Computed values

We ran r2SCAN with half a core hole on an O atom (neighbours Ga at 1.84 Å (which has 5 O), Ga at 1.88 Å (4 O), Zn at 1.96 Å (4 O)) in Ga-Zn-O in the amorphous phase (Ga:Zn at. ratio 1:1) (defect-free, quenched sample 3, 1 eV broadening, energy scale calibrated to ZnO's measured peak) (remark: such values missed their lab check; a learned potential made the glass) and found that its oxygen K-edge XAS onset (0.25 Mb cross-section threshold) is 531.99 eV, its O K-edge XAS intensity-weighted average energy (IWAE, 528–548 eV) is 539.58 eV, its 1st peak energy in O K-XANES (of 3 peaks) is 534.5 eV, its O K-edge XAS peak position (peak 2 of 3) is 538.2 eV and its O K-edge absorption peak energy (3rd of 3 peaks) is 541.9 eV.
When an O atom (neighbours Ga at 1.91 Å (which has 4 O), In at 2.25 Å (5 O), In at 2.26 Å (5 O), In at 2.53 Å (6 O); 3.18 Å from the defect) at an O vacancy (charge +2; the missing O was bonded to 2 In and 2 Ga; nearest metals Ga at 2.3 Å, In at 2.3 Å, Ga at 2.4 Å, In at 2.6 Å and Ga at 3.4 Å) in In-Ga-O in the amorphous phase (In:Ga at. ratio 3:1) (1 eV broadening, energy scale calibrated to ZnO's measured peak) is calculated with r2SCAN with a full core hole (remark: such values missed their lab check; a learned potential made the glass; includes a lasting rearrangement of the glass), the oxygen K-edge XAS onset (0.25 Mb cross-section threshold) is 531.80 eV, the O K-edge XAS intensity-weighted average energy (IWAE, 528–548 eV) is 537.86 eV, the 1st peak energy in O K-XANES (of 2 peaks) is 533.4 eV and the O K-edge XAS peak position (peak 2 of 2) is 538.0 eV.
When the mean spectrum of 8 random O atoms in amorphous In-Ga oxide (In:Ga = 1:2) (defect-free, quenched sample 7, 1 eV broadening, energy scale calibrated to ZnO's measured peak) is calculated with r2SCAN with half a core hole (remark: such values missed their lab check; a learned potential made the glass), the oxygen K-edge XAS onset (0.25 Mb cross-section threshold) is 532.50 eV, the O K-edge XAS intensity-weighted average energy (IWAE, 528–548 eV) is 539.16 eV, the 1st peak energy in O K-XANES (of 2 peaks) is 535.1 eV and the O K-edge XAS peak position (peak 2 of 2) is 538.3 eV.
We ran LAK with a full core hole on r2SCAN geometries on an O atom (neighbours Zn at 1.83 Å (which has 3 O), Ga at 1.84 Å (4 O), In at 2.15 Å (6 O); 3.07 Å from the defect) at an O vacancy (charge +2; the missing O was bonded to 1 Ga and 3 Zn; nearest metals Ga at 2.3 Å, Zn at 2.6 Å, Zn at 3.1 Å, Zn at 3.5 Å and Ga at 3.6 Å) in low-density amorphous structure of InGaZnO4 at 5.53 grams per cubic centimetre (1 eV broadening, energy scale calibrated to ZnO's measured peak) (remark: such values missed their lab check; a learned potential made the glass) and found that its oxygen K-edge XAS onset (0.25 Mb cross-section threshold) is 531.42 eV, its O K-edge XAS intensity-weighted average energy (IWAE, 528–548 eV) is 538.43 eV, its 1st peak energy in O K-XANES (of 2 peaks) is 534.3 eV and its O K-edge XAS peak position (peak 2 of 2) is 537.6 eV.
When an O atom (neighbours Ga at 1.83 Å (which has 4 O), Ga at 1.86 Å (3 O), In at 2.21 Å (6 O); 2.3 Å from the defect) at an O vacancy (charge 0; the missing O was bonded to 3 Ga; nearest metals Ga at 1.6 Å, Ga at 1.7 Å, Ga at 2.4 Å, Ga at 2.8 Å and Ga at 3.2 Å) in amorphous In-Ga-Zn oxide (In:Ga:Zn = 1:4:1) (1 eV broadening, energy scale calibrated to ZnO's measured peak) is calculated with LAK with a full core hole on r2SCAN geometries (remark: such values missed their lab check; a learned potential made the glass), the oxygen K-edge XAS onset (0.25 Mb cross-section threshold) is 532.01 eV, the O K-edge XAS intensity-weighted average energy (IWAE, 528–548 eV) is 538.49 eV, the 1st peak energy in O K-XANES (of 4 peaks) is 534.8 eV, the O K-edge XAS peak position (peak 2 of 4) is 539.3 eV, the O K-edge absorption peak energy (3rd of 4 peaks) is 543.2 eV and the energy position of peak 4 of 4 in the O K-edge X-ray absorption near-edge structure is 545.9 eV.
When an O atom (neighbours Zn at 1.85 Å (which has 3 O), Zn at 1.97 Å (4 O), In at 2.11 Å (5 O), In at 2.46 Å (6 O)) in In-Zn-O in the amorphous phase (In:Zn at. ratio 1:2) (defect-free, quenched sample 7, rearranged to a lower form, 1 eV broadening, energy scale calibrated to ZnO's measured peak) is calculated with r2SCAN with a full core hole (remark: such values missed their lab check; a learned potential made the glass), the oxygen K-edge XAS onset (0.25 Mb cross-section threshold) is 531.42 eV, the O K-edge XAS intensity-weighted average energy (IWAE, 528–548 eV) is 538.55 eV, the 1st peak energy in O K-XANES (of 3 peaks) is 532.4 eV, the O K-edge XAS peak position (peak 2 of 3) is 537.6 eV and the O K-edge absorption peak energy (3rd of 3 peaks) is 542.9 eV.
When an O atom (neighbours Ga at 1.86 Å (which has 4 O), Ga at 1.95 Å (4 O), Zn at 2.05 Å (4 O), In at 2.26 Å (6 O)) in a-In–Ga–Zn–O with cation ratio In:Ga:Zn = 4:1:1 (defect-free, quenched sample 7, rearranged to a lower form, 1 eV broadening, energy scale calibrated to ZnO's measured peak) is calculated with r2SCAN with half a core hole (remark: such values missed their lab check; a learned potential made the glass), the oxygen K-edge XAS onset (0.25 Mb cross-section threshold) is 532.76 eV, the O K-edge XAS intensity-weighted average energy (IWAE, 528–548 eV) is 539.20 eV, the 1st peak energy in O K-XANES (of 2 peaks) is 535.0 eV and the O K-edge XAS peak position (peak 2 of 2) is 539.4 eV.
We ran LAK with a full core hole on r2SCAN geometries on an O atom (of a hydroxyl; neighbours Ga at 1.94 Å (which has 4 O), Zn at 2.19 Å (5 O), Zn at 2.31 Å (4 O); H at 0.973 Å; 0.97 Å from the defect) at interstitial H (charge +1; as a hydroxyl; nearest metals Zn at 2.4 Å, Ga at 2.5 Å, In at 2.7 Å, Zn at 2.8 Å and Ga at 3.1 Å) in a-In–Ga–Zn–O with cation ratio In:Ga:Zn = 2:1:1 (1 eV broadening, energy scale calibrated to ZnO's measured peak) (remark: such values missed their lab check; a learned potential made the glass) and found that its oxygen K-edge XAS onset (0.25 Mb cross-section threshold) is 534.03 eV, its O K-edge XAS intensity-weighted average energy (IWAE, 528–548 eV) is 539.04 eV and its X-ray energy at which the O K-edge absorption has its only peak is 536.3 eV.
When an O atom (neighbours In at 2.06 Å (which has 5 O), In at 2.12 Å (6 O), In at 2.15 Å (6 O); 3.86 Å from the defect) at an O vacancy (charge +2; the missing O was bonded to 4 In; nearest metals In at 2.1 Å, In at 2.1 Å, In at 2.6 Å, In at 3.0 Å and In at 3.5 Å) in non-crystalline In2O3 (1 eV broadening, energy scale calibrated to ZnO's measured peak) is calculated with r2SCAN with half a core hole (remark: such values missed their lab check; a learned potential made the glass), the oxygen K-edge XAS onset (0.25 Mb cross-section threshold) is 531.05 eV, the O K-edge XAS intensity-weighted average energy (IWAE, 528–548 eV) is 538.41 eV, the 1st peak energy in O K-XANES (of 4 peaks) is 533.1 eV, the O K-edge XAS peak position (peak 2 of 4) is 535.6 eV, the O K-edge absorption peak energy (3rd of 4 peaks) is 538.6 eV and the energy position of peak 4 of 4 in the O K-edge X-ray absorption near-edge structure is 545.5 eV.
When an O atom (neighbours Zn at 1.89 Å (which has 4 O), Ga at 2.06 Å (5 O), In at 2.12 Å (6 O), In at 2.14 Å (6 O)) in a-In–Ga–Zn–O with cation ratio In:Ga:Zn = 2:3:1 (defect-free, quenched sample 1, rearranged to a lower form, 1 eV broadening, energy scale calibrated to ZnO's measured peak) is calculated with LAK with a full core hole on r2SCAN geometries (remark: such values missed their lab check; a learned potential made the glass), the oxygen K-edge XAS onset (0.25 Mb cross-section threshold) is 532.26 eV, the O K-edge XAS intensity-weighted average energy (IWAE, 528–548 eV) is 538.94 eV, the 1st peak energy in O K-XANES (of 4 peaks) is 534.5 eV, the O K-edge XAS peak position (peak 2 of 4) is 536.3 eV, the O K-edge absorption peak energy (3rd of 4 peaks) is 539.5 eV and the energy position of peak 4 of 4 in the O K-edge X-ray absorption near-edge structure is 542.3 eV.
When an O atom (neighbours Ga at 1.90 Å (which has 4 O), Ga at 1.95 Å (5 O), In at 2.07 Å (6 O)) in a-In–Ga–Zn–O with cation ratio In:Ga:Zn = 3:2:1 (defect-free, quenched sample 3, 1 eV broadening, energy scale calibrated to ZnO's measured peak) is calculated with r2SCAN with half a core hole (remark: such values missed their lab check; a learned potential made the glass), the oxygen K-edge XAS onset (0.25 Mb cross-section threshold) is 531.99 eV, the O K-edge XAS intensity-weighted average energy (IWAE, 528–548 eV) is 539.37 eV, the 1st peak energy in O K-XANES (of 4 peaks) is 533.7 eV, the O K-edge XAS peak position (peak 2 of 4) is 538.3 eV, the O K-edge absorption peak energy (3rd of 4 peaks) is 540.0 eV and the energy position of peak 4 of 4 in the O K-edge X-ray absorption near-edge structure is 544.6 eV.
When an O atom (neighbours Ga at 1.79 Å (which has 4 O), Ga at 1.83 Å (4 O), Zn at 2.12 Å (5 O)) in amorphous Ga-Zn oxide (Ga:Zn = 1:5) (defect-free, quenched sample 5, 1 eV broadening, energy scale calibrated to ZnO's measured peak) is calculated with r2SCAN with half a core hole (remark: such values missed their lab check; a learned potential made the glass), the oxygen K-edge XAS onset (0.25 Mb cross-section threshold) is 532.30 eV, the O K-edge XAS intensity-weighted average energy (IWAE, 528–548 eV) is 539.31 eV, the 1st peak energy in O K-XANES (of 3 peaks) is 534.6 eV, the O K-edge XAS peak position (peak 2 of 3) is 538.5 eV and the O K-edge absorption peak energy (3rd of 3 peaks) is 545.9 eV.